Simulation summary

compound  case  method  remark  O 1s binding energy shift without final-state effects, relative to the O average in the defect-free film [eV]  O 1s binding energy shift in the initial-state approximation, relative to the same atom without the defect [eV]
amorphous InGaZnO4 (cooled at 3 K/ps)  O atom (bonded to 2 In and 1 Zn; 3.72 Å from the defect) at an O vacancy holding one H (charge +1; as H on metal; the missing O was bonded to 2 In and 1 Ga; nearest metals Ga at 1.9 Å, In at 2.0 Å, In at 2.4 Å, Ga at 3.3 Å and Zn at 3.4 Å)  r²SCAN  not checked against measurements; a learned potential made the glass; without the cell's charged background, about 0.2 eV higher per unit of positive charge; with the core hole its sign may differ  -0.41  0.04